Relaxed structures from a DFT study of Mn substituting for Ni at the Σ7 (321)[-111] symmetric tilt grain boundary in CsCl-type NiAl

They can include metastable forms and reference structures, such as a clean host or a free molecule. Learned potentials proposed many of the starting structures, and made any amorphous part.

A periodic cell (Al102MnNi101, net moment 3.7 μB), relaxed in r2SCAN with the first 30 atoms held:
204
Lattice="8.267 -6.1864 0 6.6136 6.1864 0 0 0 26.4882" pbc="T T T"
Ni 4.889 -1.065 0.619
Ni 9.85 -1.065 0.619
Al 2.415 -1.02 0.623
Al 7.375 -1.02 0.623
Al 12.336 -1.02 0.623
Ni 6.543 5.121 0.619
Al 7.396 -4.945 1.087
Al 4.09 1.241 1.087
Al 9.05 1.241 1.087
Ni 1.607 1.285 1.193
Ni 6.567 1.285 1.193
Ni 11.527 1.285 1.193
Al 2.444 1.019 24.663
Al 7.404 1.019 24.663
Al 12.364 1.019 24.663
Ni 3.351 -1.249 24.97
Al 5.839 -1.201 24.968
Ni 8.311 -1.249 24.97
Al 10.8 -1.201 24.968
Ni 13.272 -1.249 24.97
Al 7.493 4.985 24.968
Ni 8.145 -5.233 25.117
Ni 4.839 0.953 25.117
Ni 9.799 0.953 25.117
Ni 6.596 -3.211 26.038
Al 9.125 -3.242 26.006
Al 5.818 2.944 26.006
Al 10.779 2.944 26.006
Ni 3.29 2.975 26.038
Ni 8.25 2.975 26.038
Ni 6.432 -2.78 2.069
Ni 11.392 -2.779 2.069
Al 3.996 -2.743 2.135
Al 8.957 -2.742 2.138
Al 5.649 3.444 2.134
Ni 8.086 3.405 2.066
Al 0.768 -0.499 2.793
Ni 3.264 -0.466 2.772
Al 5.728 -0.499 2.796
Ni 8.224 -0.467 2.773
Al 10.689 -0.5 2.796
Ni 13.185 -0.468 2.774
Ni 8.143 -4.51 3.523
Ni 4.838 1.678 3.525
Ni 9.8 1.675 3.526
Al 2.37 1.676 3.552
Al 7.33 1.676 3.552
Al 12.291 1.676 3.556
Al 7.344 -2.282 4.317
Al 12.305 -2.281 4.314
Al 8.997 3.903 4.311
Ni 4.876 -2.288 4.356
Ni 9.839 -2.289 4.362
Ni 6.535 3.898 4.35
Ni 1.576 -0.079 5.064
Al 4.052 -0.073 5.085
Ni 6.534 -0.072 5.071
Al 9.01 -0.076 5.084
Ni 11.494 -0.076 5.072
Al 13.972 -0.074 5.088
Al 9.001 -4.068 5.846
Ni 3.221 2.138 5.848
Ni 6.527 -4.053 5.859
Al 5.699 2.128 5.856
Ni 8.179 2.134 5.852
Al 10.657 2.122 5.853
Ni 3.245 -1.861 6.599
Ni 8.214 -1.858 6.61
Al 5.722 -1.836 6.622
Al 10.684 -1.836 6.642
Ni 4.891 4.336 6.599
Al 7.369 4.343 6.624
Al 2.373 0.364 7.333
Al 7.333 0.368 7.347
Al 12.289 0.364 7.348
Ni 8.148 -5.829 7.395
Ni 4.842 0.363 7.387
Ni 9.792 0.359 7.376
Al 7.365 -3.613 8.149
Al 4.051 2.58 8.128
Al 9.007 2.574 8.146
Ni 4.887 -3.564 8.173
Ni 9.831 -3.593 8.154
Ni 6.538 2.607 8.195
Al 4.095 -1.376 8.941
Ni 6.616 -1.419 8.889
Al 5.741 4.802 8.93
Ni 8.267 4.777 8.886
Al 9.063 -1.386 8.957
Ni 11.566 -1.397 8.973
Al 8.97 -5.446 9.633
Al 5.663 0.731 9.626
Ni 3.133 0.788 9.585
Ni 8.09 0.766 9.614
Al 10.613 0.8 9.589
Ni 13.05 0.812 9.594
Ni 8.242 -3.113 10.438
Al 10.718 -3.129 10.421
Ni 4.92 3.011 10.382
Ni 9.891 3.091 10.406
Al 5.737 -3.04 10.48
Al 7.379 3.194 10.499
Al 2.502 -0.991 11.41
Al 7.39 -0.993 11.403
Al 12.599 -1.016 11.393
Al 7.396 -4.956 11.726
Al 4.074 1.218 11.731
Ni 11.514 1.227 11.707
Ni 1.61 1.269 11.732
Ni 6.543 1.284 11.72
Al 8.989 1.327 11.711
Mn 10.076 -0.915 11.774
Ni 5.032 -0.946 11.941
Ni 6.761 5.286 12.055
Al 4.084 -2.961 12.769
Ni 6.591 -2.965 12.798
Al 9.013 -2.989 12.814
Ni 11.546 -2.915 12.757
Al 5.735 3.245 12.775
Ni 8.26 3.265 12.829
Ni 9.977 1.007 13.836
Ni 8.325 -5.133 13.889
Al 2.537 1.011 13.87
Al 7.499 1.008 13.858
Al 12.45 1.003 13.858
Ni 5.027 1.054 13.872
Ni 3.35 -1.299 14.446
Al 5.824 -1.251 14.36
Ni 8.313 -1.288 14.447
Al 10.785 -1.279 14.428
Ni 13.267 -1.286 14.441
Al 7.48 4.936 14.416
Ni 6.79 -3.421 15.322
Ni 3.491 2.759 15.321
Ni 8.449 2.757 15.332
Al 9.224 -3.455 15.416
Al 5.925 2.735 15.393
Al 10.878 2.725 15.385
Ni 1.706 0.471 16.042
Ni 6.666 0.466 16.026
Al 9.157 0.489 16.048
Ni 11.623 0.469 16.032
Al 4.196 0.489 16.05
Al 14.11 0.492 16.062
Al 2.59 -1.683 16.809
Ni 5.081 -1.687 16.782
Al 7.546 -1.682 16.81
Ni 10.039 -1.687 16.811
Al 12.508 -1.682 16.812
Ni 6.731 4.501 16.806
Al 5.881 -3.905 17.575
Ni 8.344 -3.899 17.628
Al 2.58 2.281 17.581
Ni 5.044 2.286 17.617
Al 7.536 2.278 17.576
Ni 10.001 2.284 17.613
Ni 3.386 0.075 18.324
Al 5.869 0.072 18.341
Ni 8.345 0.074 18.324
Al 10.83 0.075 18.348
Ni 13.309 0.075 18.332
Al 0.91 0.075 18.351
Al 4.221 -2.12 19.112
Ni 6.696 -2.133 19.111
Al 9.18 -2.119 19.123
Ni 11.657 -2.132 19.114
Al 5.874 4.066 19.12
Ni 8.352 4.054 19.112
Al 7.504 -4.342 19.895
Ni 9.976 -4.325 19.869
Al 4.198 1.843 19.89
Al 9.159 1.843 19.888
Ni 6.67 1.859 19.862
Ni 11.629 1.862 19.861
Al 2.59 -0.36 20.598
Al 7.549 -0.36 20.598
Al 12.509 -0.359 20.601
Ni 5.083 -0.35 20.648
Ni 10.043 -0.347 20.655
Ni 6.737 5.838 20.654
Al 5.868 -2.566 21.398
Ni 8.35 -2.604 21.445
Al 10.828 -2.566 21.4
Ni 5.041 3.582 21.44
Al 7.521 3.619 21.398
Ni 10.001 3.583 21.439
Ni 6.612 -4.765 22.167
Al 9.132 -4.798 22.224
Ni 3.306 1.421 22.166
Al 5.826 1.389 22.22
Ni 8.266 1.421 22.163
Al 10.786 1.391 22.221
Ni 1.837 -0.787 22.845
Ni 6.797 -0.787 22.846
Ni 11.757 -0.785 22.848
Al 4.259 -0.734 22.878
Al 9.219 -0.732 22.881
Al 5.911 5.452 22.88
Al 7.48 -3.129 23.733
Ni 4.995 -3.031 23.661
Ni 9.955 -3.031 23.662
Al 4.174 3.057 23.733
Al 9.134 3.057 23.732
Ni 6.649 3.155 23.66

A periodic cell (Al102MnNi101), relaxed in r2SCAN with the first 30 atoms held:
204
Lattice="8.267 -6.1864 0 6.6136 6.1864 0 0 0 26.4882" pbc="T T T"
Ni 4.889 -1.065 0.619
Ni 9.85 -1.065 0.619
Al 2.415 -1.02 0.623
Al 7.375 -1.02 0.623
Al 12.336 -1.02 0.623
Ni 6.543 5.121 0.619
Al 7.396 -4.945 1.087
Al 4.09 1.241 1.087
Al 9.05 1.241 1.087
Ni 1.607 1.285 1.193
Ni 6.567 1.285 1.193
Ni 11.527 1.285 1.193
Al 2.444 1.019 24.663
Al 7.404 1.019 24.663
Al 12.364 1.019 24.663
Ni 3.351 -1.249 24.97
Al 5.839 -1.201 24.968
Ni 8.311 -1.249 24.97
Al 10.8 -1.201 24.968
Ni 13.272 -1.249 24.97
Al 7.493 4.985 24.968
Ni 8.145 -5.233 25.117
Ni 4.839 0.953 25.117
Ni 9.799 0.953 25.117
Ni 6.596 -3.211 26.038
Al 9.125 -3.242 26.006
Al 5.818 2.944 26.006
Al 10.779 2.944 26.006
Ni 3.29 2.975 26.038
Ni 8.25 2.975 26.038
Ni 6.43 -2.782 2.069
Ni 11.39 -2.782 2.069
Al 3.993 -2.744 2.137
Al 8.954 -2.744 2.137
Al 5.647 3.443 2.137
Ni 8.083 3.405 2.069
Al 0.765 -0.502 2.796
Ni 3.262 -0.469 2.776
Al 5.726 -0.502 2.796
Ni 8.222 -0.469 2.775
Al 10.686 -0.502 2.796
Ni 13.183 -0.469 2.775
Ni 8.141 -4.512 3.526
Ni 4.834 1.675 3.527
Ni 9.795 1.674 3.526
Al 2.366 1.674 3.557
Al 7.326 1.674 3.555
Al 12.286 1.673 3.556
Al 7.339 -2.286 4.318
Al 12.299 -2.286 4.318
Al 8.993 3.9 4.317
Ni 4.873 -2.292 4.36
Ni 9.833 -2.292 4.361
Ni 6.527 3.894 4.361
Ni 1.568 -0.079 5.071
Al 4.046 -0.078 5.092
Ni 6.529 -0.078 5.071
Al 9.006 -0.078 5.09
Ni 11.488 -0.08 5.072
Al 13.966 -0.078 5.091
Ni 6.518 -4.056 5.857
Al 8.996 -4.069 5.859
Ni 3.213 2.13 5.859
Al 5.689 2.118 5.861
Ni 8.173 2.13 5.856
Al 10.65 2.117 5.859
Ni 3.239 -1.864 6.607
Ni 8.199 -1.863 6.608
Al 5.711 -1.845 6.631
Al 10.671 -1.845 6.635
Ni 4.892 4.323 6.607
Al 7.364 4.341 6.633
Al 2.362 0.361 7.345
Al 7.322 0.362 7.345
Al 12.281 0.36 7.345
Ni 8.135 -5.838 7.398
Ni 4.83 0.35 7.402
Ni 9.787 0.35 7.397
Al 7.348 -3.618 8.143
Al 4.041 2.569 8.146
Al 9.001 2.569 8.143
Ni 4.869 -3.579 8.188
Ni 9.827 -3.58 8.188
Ni 6.52 2.607 8.194
Ni 6.602 -1.417 8.901
Ni 11.562 -1.416 8.912
Ni 8.256 4.767 8.905
Al 4.079 -1.386 8.964
Al 9.041 -1.384 8.966
Al 5.732 4.801 8.964
Al 8.957 -5.451 9.63
Al 5.65 0.735 9.635
Al 10.608 0.739 9.629
Ni 3.113 0.792 9.595
Ni 8.074 0.795 9.595
Ni 13.029 0.796 9.594
Ni 8.215 -3.146 10.402
Ni 4.91 3.035 10.411
Ni 9.866 3.039 10.403
Al 5.73 -3.039 10.488
Al 10.694 -3.049 10.48
Al 7.383 3.151 10.492
Al 2.498 -1.01 11.418
Al 7.457 -1.007 11.406
Al 12.427 -1.007 11.414
Al 7.376 -4.976 11.713
Al 4.066 1.207 11.727
Al 9.026 1.219 11.722
Ni 1.597 1.263 11.72
Ni 6.561 1.266 11.723
Ni 11.511 1.265 11.719
Ni 5.07 -0.937 11.924
Ni 10.029 -0.938 11.865
Ni 6.72 5.248 11.93
Ni 6.625 -2.974 12.794
Ni 11.57 -2.966 12.785
Al 4.08 -2.933 12.761
Al 9.046 -2.925 12.751
Al 5.736 3.248 12.764
Ni 8.256 3.222 12.813
Ni 8.308 -5.081 13.859
Al 2.518 1.024 13.871
Al 7.496 1.018 13.866
Al 12.456 1.016 13.855
Ni 5.031 1.071 13.867
Ni 9.982 1.07 13.861
Al 5.821 -1.243 14.338
Al 10.772 -1.236 14.33
Ni 3.35 -1.277 14.445
Ni 13.232 -1.312 14.44
Al 7.482 4.988 14.373
Ni 8.302 -1.29 14.461
Ni 6.773 -3.402 15.315
Ni 3.471 2.767 15.322
Ni 8.442 2.782 15.32
Al 9.225 -3.437 15.388
Al 5.922 2.748 15.382
Al 10.874 2.75 15.378
Al 4.183 0.502 16.05
Ni 6.643 0.469 16.021
Al 9.15 0.512 16.042
Ni 11.628 0.481 16.017
Al 14.125 0.498 16.039
Mn 1.715 0.525 16.065
Ni 5.09 -1.684 16.777
Al 7.548 -1.668 16.803
Al 12.5 -1.667 16.803
Al 2.582 -1.65 16.799
Ni 10.035 -1.65 16.78
Ni 6.73 4.511 16.792
Al 5.875 -3.902 17.565
Ni 8.344 -3.893 17.614
Al 2.575 2.294 17.576
Ni 5.066 2.329 17.614
Al 7.537 2.289 17.567
Ni 9.994 2.316 17.606
Al 0.908 0.085 18.344
Ni 3.389 0.087 18.338
Al 5.871 0.084 18.336
Ni 8.343 0.09 18.317
Al 10.822 0.093 18.338
Ni 13.29 0.085 18.323
Al 4.225 -2.112 19.107
Ni 6.718 -2.148 19.084
Al 9.182 -2.105 19.112
Ni 11.647 -2.125 19.102
Al 5.871 4.084 19.121
Ni 8.346 4.05 19.119
Al 7.502 -4.336 19.891
Ni 9.972 -4.309 19.885
Al 9.158 1.85 19.884
Al 4.198 1.864 19.886
Ni 6.67 1.875 19.859
Ni 11.627 1.873 19.858
Al 2.583 -0.353 20.602
Al 7.537 -0.356 20.589
Al 12.505 -0.351 20.597
Ni 5.052 -0.329 20.619
Ni 10.039 -0.34 20.647
Ni 6.74 5.851 20.644
Al 5.867 -2.551 21.387
Ni 8.351 -2.594 21.444
Al 10.83 -2.552 21.4
Ni 5.043 3.592 21.443
Al 7.519 3.628 21.401
Ni 9.999 3.589 21.438
Ni 6.609 -4.755 22.161
Al 9.127 -4.792 22.227
Ni 3.3 1.432 22.166
Al 5.824 1.393 22.21
Ni 8.265 1.427 22.156
Al 10.786 1.397 22.216
Ni 1.837 -0.78 22.848
Ni 6.797 -0.778 22.844
Ni 11.758 -0.777 22.848
Al 4.259 -0.728 22.874
Al 9.217 -0.723 22.88
Al 5.911 5.46 22.879
Al 7.478 -3.125 23.731
Ni 4.997 -3.027 23.657
Ni 9.956 -3.029 23.659
Al 4.174 3.059 23.733
Al 9.134 3.058 23.73
Ni 6.648 3.155 23.661

A periodic cell (Al102MnNi101, net moment 3.5 μB), relaxed in r2SCAN with the first 30 atoms held:
204
Lattice="8.267 -6.1864 0 6.6136 6.1864 0 0 0 26.4882" pbc="T T T"
Ni 4.889 -1.065 0.619
Ni 9.85 -1.065 0.619
Al 2.415 -1.02 0.623
Al 7.375 -1.02 0.623
Al 12.336 -1.02 0.623
Ni 6.543 5.121 0.619
Al 7.396 -4.945 1.087
Al 4.09 1.241 1.087
Al 9.05 1.241 1.087
Ni 1.607 1.285 1.193
Ni 6.567 1.285 1.193
Ni 11.527 1.285 1.193
Al 2.444 1.019 24.663
Al 7.404 1.019 24.663
Al 12.364 1.019 24.663
Ni 3.351 -1.249 24.97
Al 5.839 -1.201 24.968
Ni 8.311 -1.249 24.97
Al 10.8 -1.201 24.968
Ni 13.272 -1.249 24.97
Al 7.493 4.985 24.968
Ni 8.145 -5.233 25.117
Ni 4.839 0.953 25.117
Ni 9.799 0.953 25.117
Ni 6.596 -3.211 26.038
Al 9.125 -3.242 26.006
Al 5.818 2.944 26.006
Al 10.779 2.944 26.006
Ni 3.29 2.975 26.038
Ni 8.25 2.975 26.038
Al 3.998 -2.753 2.135
Ni 6.433 -2.789 2.071
Al 8.957 -2.753 2.137
Ni 11.393 -2.789 2.065
Al 5.65 3.434 2.132
Ni 8.086 3.398 2.066
Al 0.769 -0.513 2.794
Ni 3.264 -0.481 2.771
Al 5.731 -0.516 2.796
Ni 8.226 -0.485 2.776
Al 10.69 -0.516 2.796
Ni 13.186 -0.484 2.776
Ni 8.147 -4.528 3.526
Al 2.372 1.657 3.549
Ni 4.843 1.658 3.52
Ni 9.801 1.656 3.522
Al 7.334 1.655 3.55
Al 12.295 1.655 3.554
Al 7.351 -2.31 4.321
Al 12.31 -2.309 4.313
Ni 6.541 3.871 4.347
Al 9.002 3.877 4.312
Ni 4.883 -2.317 4.358
Ni 9.85 -2.32 4.358
Ni 1.582 -0.107 5.067
Al 4.056 -0.106 5.076
Ni 6.541 -0.108 5.071
Al 9.018 -0.11 5.085
Ni 11.504 -0.114 5.07
Al 13.98 -0.106 5.09
Ni 3.225 2.099 5.843
Al 5.705 2.091 5.845
Al 10.662 2.08 5.842
Ni 6.536 -4.093 5.859
Al 9.009 -4.101 5.854
Ni 8.185 2.097 5.851
Ni 3.259 -1.903 6.599
Al 5.732 -1.881 6.63
Ni 8.21 -1.892 6.614
Al 10.685 -1.883 6.642
Ni 4.901 4.289 6.601
Al 7.378 4.305 6.617
Al 2.387 0.321 7.346
Al 7.343 0.32 7.349
Al 12.302 0.308 7.347
Ni 8.164 -5.878 7.401
Ni 4.85 0.318 7.353
Ni 9.804 0.313 7.378
Al 7.372 -3.665 8.146
Ni 4.886 -3.645 8.145
Al 4.051 2.519 8.126
Al 9.019 2.523 8.145
Ni 9.838 -3.643 8.17
Ni 6.542 2.565 8.169
Ni 6.609 -1.471 8.931
Al 4.105 -1.447 8.927
Al 5.752 4.744 8.949
Ni 8.26 4.722 8.876
Ni 11.574 -1.467 8.956
Al 9.069 -1.44 8.96
Ni 3.156 0.699 9.624
Al 5.671 0.711 9.576
Ni 8.108 0.728 9.612
Al 10.631 0.726 9.604
Ni 13.062 0.728 9.601
Al 8.979 -5.504 9.653
Al 5.765 -3.199 10.425
Ni 8.253 -3.194 10.427
Al 10.732 -3.189 10.436
Ni 4.927 2.947 10.378
Ni 9.897 3.024 10.421
Al 7.408 3.081 10.48
Ni 5.006 -1.047 11.307
Al 7.458 -1.054 11.372
Al 12.479 -1.069 11.371
Al 2.456 -1.04 11.363
Ni 10.013 -1.039 11.39
Ni 6.548 1.155 11.702
Al 9.045 1.165 11.741
Ni 11.496 1.18 11.747
Al 7.372 -5.022 11.762
Al 4.084 1.144 11.764
Ni 1.597 1.231 11.766
Ni 6.735 5.217 12.025
Al 4.14 -2.865 12.73
Ni 6.628 -2.917 12.745
Al 9.064 -2.896 12.741
Al 5.803 3.141 12.696
Ni 11.587 -2.934 12.773
Ni 8.343 3.22 12.803
Ni 8.324 -5.108 13.9
Al 2.537 1.092 13.902
Ni 5.017 1.125 13.91
Al 7.485 1.067 13.877
Ni 9.95 1.204 13.896
Al 12.416 1.23 13.895
Mn 13.216 -1.205 14.211
Al 10.648 -1.145 14.238
Al 5.804 -1.177 14.284
Al 7.558 4.974 14.366
Ni 3.376 -1.208 14.501
Ni 8.249 -1.25 14.47
Ni 6.78 -3.313 15.329
Ni 3.47 2.891 15.314
Al 9.211 -3.381 15.377
Al 5.923 2.8 15.39
Ni 8.427 2.831 15.352
Al 10.858 2.844 15.401
Ni 6.631 0.524 16.034
Ni 11.581 0.517 15.993
Al 9.121 0.552 16.048
Ni 1.687 0.542 16.053
Al 4.174 0.577 16.068
Al 14.092 0.587 16.072
Al 2.575 -1.614 16.83
Ni 5.071 -1.604 16.792
Al 7.532 -1.611 16.83
Ni 10.025 -1.612 16.768
Al 12.494 -1.605 16.826
Ni 6.721 4.58 16.771
Al 5.863 -3.843 17.568
Ni 8.336 -3.83 17.614
Al 7.516 2.342 17.582
Ni 9.985 2.34 17.614
Al 2.56 2.355 17.572
Ni 5.023 2.355 17.616
Ni 3.369 0.143 18.329
Ni 8.337 0.135 18.328
Al 10.818 0.129 18.337
Ni 13.296 0.136 18.335
Al 0.894 0.133 18.355
Al 5.856 0.136 18.352
Al 4.211 -2.066 19.113
Ni 6.686 -2.079 19.114
Al 9.175 -2.064 19.113
Ni 11.653 -2.079 19.119
Al 5.868 4.121 19.116
Ni 8.34 4.106 19.116
Al 7.5 -4.291 19.887
Ni 9.973 -4.272 19.862
Al 4.193 1.894 19.89
Ni 6.663 1.911 19.867
Al 9.153 1.892 19.89
Ni 11.623 1.909 19.853
Al 2.581 -0.317 20.601
Al 7.542 -0.319 20.6
Al 12.501 -0.316 20.601
Ni 5.073 -0.307 20.653
Ni 10.036 -0.309 20.65
Ni 6.727 5.881 20.658
Ni 8.347 -2.566 21.447
Al 5.863 -2.529 21.398
Al 10.825 -2.528 21.402
Ni 5.04 3.621 21.448
Ni 9.999 3.621 21.443
Al 7.517 3.659 21.402
Al 9.131 -4.766 22.215
Ni 6.61 -4.733 22.156
Al 5.824 1.418 22.217
Al 10.785 1.42 22.211
Ni 3.303 1.452 22.16
Ni 8.262 1.452 22.159
Ni 1.835 -0.756 22.851
Ni 6.797 -0.759 22.851
Ni 11.755 -0.756 22.851
Al 4.258 -0.703 22.886
Al 9.219 -0.701 22.886
Al 5.911 5.488 22.889
Al 7.478 -3.119 23.733
Ni 4.995 -3.02 23.659
Ni 9.954 -3.019 23.661
Al 4.171 3.068 23.734
Al 9.132 3.068 23.732
Ni 6.647 3.168 23.66

A periodic cell (Al102MnNi101, net moment 2.9 μB), relaxed in r2SCAN with the first 30 atoms held:
204
Lattice="8.267 -6.1864 0 6.6136 6.1864 0 0 0 26.4882" pbc="T T T"
Ni 4.889 -1.065 0.619
Ni 9.85 -1.065 0.619
Al 2.415 -1.02 0.623
Al 7.375 -1.02 0.623
Al 12.336 -1.02 0.623
Ni 6.543 5.121 0.619
Al 7.396 -4.945 1.087
Al 4.09 1.241 1.087
Al 9.05 1.241 1.087
Ni 1.607 1.285 1.193
Ni 6.567 1.285 1.193
Ni 11.527 1.285 1.193
Al 2.444 1.019 24.663
Al 7.404 1.019 24.663
Al 12.364 1.019 24.663
Ni 3.351 -1.249 24.97
Al 5.839 -1.201 24.968
Ni 8.311 -1.249 24.97
Al 10.8 -1.201 24.968
Ni 13.272 -1.249 24.97
Al 7.493 4.985 24.968
Ni 8.145 -5.233 25.117
Ni 4.839 0.953 25.117
Ni 9.799 0.953 25.117
Ni 6.596 -3.211 26.038
Al 9.125 -3.242 26.006
Al 5.818 2.944 26.006
Al 10.779 2.944 26.006
Ni 3.29 2.975 26.038
Ni 8.25 2.975 26.038
Ni 6.433 -2.785 2.066
Ni 11.392 -2.78 2.064
Al 3.997 -2.748 2.137
Al 8.957 -2.744 2.132
Al 5.654 3.44 2.136
Ni 8.089 3.403 2.071
Al 0.772 -0.507 2.794
Ni 3.265 -0.478 2.775
Al 5.731 -0.507 2.795
Ni 8.227 -0.472 2.778
Al 10.69 -0.501 2.796
Ni 13.187 -0.473 2.77
Ni 8.147 -4.518 3.514
Al 2.372 1.669 3.542
Ni 4.839 1.668 3.518
Ni 9.802 1.672 3.534
Al 7.335 1.668 3.558
Al 12.292 1.668 3.553
Al 7.35 -2.295 4.314
Al 12.308 -2.289 4.306
Al 9.003 3.892 4.322
Ni 4.889 -2.307 4.357
Ni 9.842 -2.292 4.35
Ni 6.537 3.891 4.359
Ni 1.584 -0.084 5.065
Al 4.059 -0.093 5.082
Ni 6.541 -0.096 5.07
Al 9.02 -0.082 5.096
Ni 11.503 -0.084 5.075
Al 13.978 -0.084 5.074
Al 9.012 -4.069 5.839
Ni 3.226 2.117 5.825
Al 5.703 2.101 5.838
Ni 6.533 -4.07 5.851
Ni 8.18 2.126 5.873
Al 10.663 2.111 5.869
Ni 3.247 -1.863 6.611
Al 5.724 -1.87 6.633
Ni 8.216 -1.878 6.605
Al 10.687 -1.852 6.62
Ni 4.91 4.32 6.588
Al 7.389 4.338 6.637
Ni 8.157 -5.82 7.348
Al 7.345 0.338 7.341
Al 2.382 0.354 7.34
Ni 4.854 0.316 7.382
Ni 9.822 0.333 7.414
Al 12.305 0.352 7.357
Al 7.356 -3.635 8.148
Al 4.046 2.537 8.076
Al 9.024 2.56 8.147
Ni 4.889 -3.602 8.209
Ni 9.838 -3.583 8.168
Ni 6.52 2.563 8.159
Ni 11.594 -1.462 8.906
Ni 6.615 -1.441 8.904
Al 5.795 4.817 8.889
Al 4.099 -1.401 8.965
Al 9.05 -1.403 8.959
Ni 8.301 4.791 8.96
Al 8.976 -5.406 9.585
Al 5.668 0.68 9.638
Ni 13.068 0.744 9.636
Ni 3.146 0.83 9.593
Ni 8.092 0.755 9.597
Al 10.633 0.71 9.65
Ni 8.211 -3.148 10.427
Ni 9.912 3.023 10.42
Mn 4.926 3.057 10.387
Al 7.476 3.051 10.416
Al 10.642 -3.052 10.508
Al 5.751 -3.049 10.507
Ni 6.642 5.18 11.271
Al 2.514 -1.025 11.435
Al 7.463 -1.003 11.442
Al 12.354 -0.972 11.441
Ni 1.559 1.204 11.727
Al 4.054 1.179 11.743
Al 9.032 1.213 11.737
Ni 6.536 1.3 11.729
Ni 11.521 1.268 11.747
Al 7.388 -4.994 11.759
Ni 5.075 -0.95 11.948
Ni 9.995 -0.935 11.98
Ni 6.621 -2.971 12.823
Al 9.054 -2.958 12.78
Ni 11.616 -2.955 12.791
Al 4.078 -2.943 12.78
Ni 8.249 3.251 12.778
Al 5.777 3.364 12.773
Ni 8.317 -5.078 13.91
Al 7.488 1.033 13.862
Al 12.449 1.029 13.895
Al 2.522 1.058 13.879
Ni 5.012 1.109 13.876
Ni 9.98 1.062 13.885
Al 7.458 4.983 14.337
Ni 3.32 -1.268 14.418
Ni 8.3 -1.274 14.443
Al 5.811 -1.221 14.354
Al 10.785 -1.241 14.365
Ni 13.263 -1.255 14.536
Ni 6.774 -3.378 15.346
Ni 3.469 2.799 15.337
Ni 8.434 2.799 15.3
Al 9.214 -3.413 15.412
Al 5.912 2.774 15.384
Al 10.869 2.758 15.393
Ni 1.683 0.495 16.031
Al 4.177 0.516 16.041
Ni 6.644 0.498 16.021
Al 9.135 0.52 16.051
Ni 11.6 0.487 16.054
Al 14.098 0.526 16.074
Al 2.573 -1.657 16.797
Ni 5.066 -1.656 16.78
Ni 10.027 -1.653 16.799
Al 12.492 -1.66 16.841
Al 7.534 -1.645 16.814
Ni 6.723 4.529 16.797
Al 5.866 -3.877 17.582
Ni 8.331 -3.868 17.628
Al 2.563 2.304 17.581
Ni 5.031 2.307 17.614
Al 7.525 2.306 17.564
Ni 9.99 2.311 17.616
Al 0.898 0.098 18.347
Ni 3.377 0.094 18.317
Al 5.858 0.095 18.341
Ni 8.335 0.103 18.327
Ni 13.29 0.103 18.338
Al 10.814 0.099 18.358
Al 4.212 -2.098 19.112
Ni 6.69 -2.109 19.117
Al 9.172 -2.096 19.121
Ni 11.646 -2.113 19.124
Al 5.865 4.087 19.117
Ni 8.342 4.074 19.103
Al 7.497 -4.321 19.897
Ni 9.967 -4.304 19.865
Al 4.191 1.86 19.887
Ni 6.662 1.88 19.857
Al 9.151 1.865 19.888
Ni 11.623 1.882 19.87
Al 2.582 -0.344 20.595
Al 7.542 -0.341 20.599
Al 12.502 -0.344 20.605
Ni 5.077 -0.335 20.65
Ni 10.034 -0.331 20.658
Ni 6.729 5.856 20.652
Al 5.863 -2.55 21.402
Ni 8.345 -2.587 21.447
Al 10.823 -2.552 21.404
Ni 5.039 3.595 21.442
Al 7.517 3.635 21.395
Ni 9.999 3.597 21.44
Ni 6.608 -4.753 22.166
Al 9.13 -4.786 22.221
Ni 3.302 1.431 22.161
Al 5.823 1.401 22.216
Ni 8.263 1.435 22.16
Al 10.783 1.402 22.222
Ni 1.835 -0.776 22.846
Ni 6.795 -0.774 22.848
Ni 11.755 -0.775 22.851
Al 4.256 -0.721 22.881
Al 9.216 -0.719 22.886
Al 5.911 5.464 22.882
Al 7.478 -3.125 23.734
Ni 4.993 -3.027 23.662
Ni 9.954 -3.027 23.663
Al 4.172 3.06 23.732
Al 9.131 3.062 23.732
Ni 6.648 3.159 23.659
